Calculated properties

## isolated Hf atom adsorbed on the clean α-Al<sub>2</sub>O<sub>3</sub>(0001) surface
HSE06//r²SCAN+rVV10 results
remark: the same calculation in r2SCAN+rVV10 missed its lab check on barriers; the adatom is metastable, as it's lower once it enters or rearranges the surface; it may sink or react before it hops; the program warned about an electronic state; assumes that the spin changes freely along the path
hopping diffusion barrier in the easiest direction: 1.546 eV

## isolated Ag adatom on single-layer MoSe<sub>2</sub>
PBEsol results
remark: the same calculation in r2SCAN+rVV10 missed its lab check on barriers
hopping diffusion barrier in the easiest direction: 0.085 eV